DFT results

Q: What does PET-OMAD-S (machine-learned potential) give for YSc2Al3N6 [C2/m]?
A: The GH is 139.7 GPa, the isotropic Young's modulus in the Voigt–Reuss–Hill (VRH) scheme is 338.8 GPa, the polycrystalline Poisson's ratio ν (Hill average) is 0.212, the longitudinal acoustic velocity (polycrystalline average) is 9.152 km/s, the aggregate shear-wave velocity VS is 5.531 km/s and the θD from elastic constants is 833.5 K.

Q: What does r2SCAN meta-GGA give for SnHfO4 [P-421m] (+1.5% uniaxial strain along [110])?
A: The directional harmonic mean hole mass ⟨1/mh*⟩⁻¹ is 1.719 m_0, the E_strained − E_unstrained is 3.036 meV per atom and the applied uniaxial stress (σ > 0 for tension) is 5.548 GPa.

Q: What does r2SCAN meta-GGA give for a freestanding sheet of Zn2PI (remark: doubtful)?
A: The ionization energy is 4.0 eV.

Task: estimate the DFT-LDA result for monoclinic NiCu2Al [#10] (+3.6% biaxial (010) strain at constant perpendicular cell length).
Answer: calculated band gap Eg 0.0 eV

Task: estimate the DFT (PBE) result for rhombohedral ScBiFe2O6 [#146] (pressurized to 3 GPa).
Answer: unit-cell edge length a 5.387 angstrom, c-axis lattice parameter 13.91 angstrom, ρ 6.580 g/cm^3, mean distance to the closest neighbouring atom 2.007 angstrom and avg. NN distance at the Sc site (6 neighbors) 2.140 angstrom

Q: What does DFT (PBEsol) give for tetragonal InNi3 [#139]?
A: The ρ is 9.678 g/cm^3, the mean distance to the closest neighbouring atom is 2.577 angstrom, the unit-cell edge length a is 3.767 angstrom, the c-axis lattice parameter is 7.035 angstrom and the avg. NN distance at the In site (12 neighbors) is 2.606 angstrom.

Q: What does SevenNet-0 (machine-learned potential) give for ScLiF4 [R-3m]?
A: The cell volume per atom is 11 A^3/atom.

Task: estimate the vdW-DF2 result for tetragonal barium tritelluride (BaTe3) [#113].
Answer: GH 13.56 GPa, isotropic Young's modulus in the Voigt–Reuss–Hill (VRH) scheme 34.82 GPa, elastic stiffness constant C11 39.66 GPa, elastic stiffness constant C12 26.59 GPa and elastic stiffness constant C13 15.81 GPa